Task: estimate the transition-state theory on r2SCAN+rVV10 result for the reaction Si-C + H2S → Si-SH + H-C of one molecule with one Si-C bond in amorphous SiCN:H with a hydrogen content of 39 at.% (simulation cell Si$_{36}$N$_{22}$C$_{28}$H$_{54}$) (one representative site, d(Si–C) = 1.84 Å, attacked Si bound to 2 N + 2 C, leaving C to 2 H + 2 Si, ∠Si–C–X = 106°, 113°, 114°) (remark: not checked against measurements; the glass is a bond-switching model; no tunnelling or back reaction).
Answer: common logarithm of the preexponential factor A in s⁻¹ (T = 25 °C, zero-point contribution included) 13.8, log10 rate coefficient (s⁻¹, molecule already at the bond, 400 °C) 3.3, log10 of the number of reactions per bond per second at 400 °C when equilibrated with the gas at 1 bar -10.7, common logarithm of the preexponential factor A in s⁻¹ (T = 400 °C, zero-point contribution included) 13.2, log10 rate coefficient (s⁻¹, molecule already at the bond, 900 °C) 7.3 and log10 of the number of reactions per bond per second at 900 °C when equilibrated with the gas at 1 bar -3.9